Calculated properties

crystal & symmetry & theory & remark & electron effective mass [m_e] \\
\hline
ordered Hg$_{0.25}$Mg$_{0.75}$S$_{0.5}$Te$_{0.5}$ & P3m1 & HSEsol & - & 0.18 \\
Cd$_3$Zn$_4$Se$_7$ & R3m & DFT-LDA & - & 0.06 \\
CaTlSbBr$_6$ & P312 & MVS & doubtful & 1.24 \\
SiGe3N4O2 & P1 & MS1 & - & 0.37 \\
ordered Ga$_{0.2}$Al$_{0.8}$P$_{0.6}$As$_{0.4}$ & R3m & hybrid DFT (HSE06) & - & 0.33 \\
RuInLiH6 & #149 & DFT (PBEsol) & - & 0.59 \\
MgZn$_2$Hg$_3$S$_5$Se & Cm & DFT-LDA & - & 0.06 \\
Zn$_2$SnSe$_4$ & I-4 & DFT (r2SCAN) & - & 0.15 \\